Crystal; Space group; Method; Volume [Å³/atom]
Na5InSe4; P21/m; r²SCAN+rVV10; 25.7